DFT results

rSCAN run on quartz-type GeO2 finished: theoretical bandgap energy = 4.08 eV [observed: band gap 6.6 eV (hexagonal, quartz type)]
DFT (r2SCAN) run on Sb2Se3 (P61) finished: theoretical bandgap energy = 1.01 eV [observed: Sb2Se3 (Pnma): band gap 1.2 eV (300 K)]
HSE06@PBE run on In3GaSe2S2 (P3m1), -2% biaxial strain in the (0001) plane finished: theoretical bandgap energy = 1.65 eV
DFT (r2SCAN) run on In4TeSe2S (Fmm2), -3% biaxial strain in the (001) plane finished: theoretical bandgap energy = 0.00 eV